With HSE06, we obtain for Pt-site Pd (Pd_Pt) (site 1 of 3) in Yb3Pt4 [#148] (1/16 substitution) (remark: doubtful: it includes the strain energy of another functional's geometry) a substitution energy of 0.18 eV. Calculations on Ge substituting for Sn in ZrAgZnSn [Pmmm] (1 in 8) with PBEsol yield a substitution energy of -0.08 eV.